According to rMS-RPBEl, cubic RhRuMnGe (F-43m, cubic) has a near-Fermi-level density of states (DOS, window half-width ≈ 0.2 eV) of 0.570 states/eV per atom, a mean Fermi speed of 2.683 10⁵ m/s, a spin polarization near the Fermi level of 92.71 % and a max. atomic spin moment ms of 3.546 Bohr magnetons. According to LDA, orthorhombic Al3Cu3MoNb (Pmm2, orthorhombic) (-1.2% strain applied along the [001] axis) has a near-Fermi-level density of states (DOS, window half-width ≈ 0.2 eV) of 0.574 states/eV per atom.